DFT results

Q: What does r2SCAN give for the (2-1-12) surface of CaTiTeO6 (P312)?
A: The surface energy σ is 1.0 J/m^2.

Task: estimate the r2SCAN result for the (011) surface plane of Mg7SiN6 (Ibam, orthorhombic).
Answer: surface energy σ 1.6 J/m^2

Task: estimate the r2SCAN result for the (101) surface plane of TiTaRe2 (P4/mmm, tetragonal).
Answer: surface energy σ 3.5 J/m^2

Q: What does r2SCAN give for the (010) surface plane of HgGe5Si2SbAs (C2, monoclinic)?
A: The surface energy σ is 0.0 J/m^2.

Task: estimate the r2SCAN result for the (102) surface of HfO2 (Pnma).
Answer: surface energy σ 0.9 J/m^2

Task: estimate the r2SCAN result for the (21-31) surface plane of ZrNb3O6 (R-3, rhombohedral).
Answer: surface energy σ 1.2 J/m^2

Task: estimate the r2SCAN result for the (01-12) surface plane of MnFe6Ge2 (P-3m1, trigonal).
Answer: surface energy σ 2.0 J/m^2

Q: What does r2SCAN+rVV10 give for the (101) surface of Bi4InS7 (Cm)?
A: The surface energy σ is 0.3 J/m^2.

Task: estimate the r2SCAN result for the (001) surface of Cd4GeTeS5 (Cc).
Answer: surface energy σ 0.4 J/m^2

Task: estimate the r2SCAN result for the (10-10) surface plane of KMgAsO4 (P6_3, hexagonal).
Answer: surface energy σ 0.8 J/m^2

Task: estimate the r2SCAN result for the (011) surface plane of Zr9S2 (P2_1/c, monoclinic).
Answer: surface energy σ 1.6 J/m^2

Task: estimate the r2SCAN result for the (01-12) surface plane of Y3Te2Se (P-3m1, trigonal).
Answer: surface energy σ 0.4 J/m^2

Q: What does r2SCAN+rVV10 give for the (31-1) surface plane of Zn2Sn2Sb3As (C2, monoclinic)?
A: The surface energy σ is 0.6 J/m^2.

Q: What does r2SCAN+rVV10 give for the (110) surface plane of NbV2 (Fd-3m, cubic)?
A: The surface energy σ is 3.0 J/m^2.

Task: estimate the r2SCAN result for the (100) surface plane of Si3(BO3)4 (I-43d, cubic) (remark: perhaps lowered by a distortion).
Answer: surface energy σ 0.9 J/m^2

Q: What does r2SCAN give for the (101) surface of LaAsO (P21/m)?
A: The surface energy σ is 0.8 J/m^2.

Q: What does r2SCAN+rVV10 give for the (110) surface plane of InAl3As4 (I-42m, tetragonal)?
A: The surface energy σ is 0.9 J/m^2.

Q: What does PBEsol give for the (221) surface plane of TiMoRu2 (Fm-3m, cubic)?
A: The surface energy σ is 2.4 J/m^2.

Q: What does r2SCAN give for the (121) surface plane of HgAsP (I2_12_12_1, orthorhombic)?
A: The surface energy σ is 0.4 J/m^2.

Task: estimate the r2SCAN result for the (112) surface of Pd2Ga (Pnma).
Answer: surface energy σ 1.5 J/m^2

As measured, the (111) surface of Ge (Fd-3m) has a surface energy of 1.06 J/m² ((111) face).
Task: estimate the r2SCAN result for the (111) surface plane of diamond-cubic germanium (Fd-3m, cubic).
Answer: surface energy σ 1.4 J/m^2

Task: estimate the r2SCAN result for the (110) surface plane of Ti7MnFe16Si8 (I4mm, tetragonal).
Answer: surface energy σ 2.5 J/m^2

Task: estimate the r2SCAN result for the (10-11) surface of Zr5Ti3Tc (R3).
Answer: surface energy σ 1.7 J/m^2

Q: What does r2SCAN+rVV10 give for the (001) surface of CsIn2SbAs (Pnma)?
A: The surface energy σ is 0.4 J/m^2.